Calculated properties

amorphous In-Zn mixed oxide with a molar In-to-Zn ratio of 1:1, In atom (bonded to 5 O at 2.02 to 2.29 Å), undefected host, quenched structure no. 5 by r²SCAN with semicore states (remark: such values missed their lab check, which had only other elements; a learned potential made the glass) => QCC C_Q for In-115 -322 MHz
non-crystalline In–Ga–Zn oxide with [In]:[Ga]:[Zn] = 10:1:1, In atom (bonded to 5 O; to 6 O without the defect; 2.48 Å from the defect) at an O vacancy (charge 0; the missing O was bonded to 4 In; nearest metals In at 1.7 Å, In at 2.0 Å, In at 2.5 Å, In at 2.9 Å and Zn at 3.7 Å) by HSE06 on r²SCAN geometries (remark: such values missed their lab check, which had only other elements; a learned potential made the glass) => QCC C_Q for In-115 334 MHz